Computed values

According to HSE06, Mg2CdZn2Se5 in I-4m2 has a theoretical electronic band gap of 2.46 eV.

According to PBEsol, Ba2AlGaSn2H2 in P3m1 has a V/N of 23.4 Å3/atom.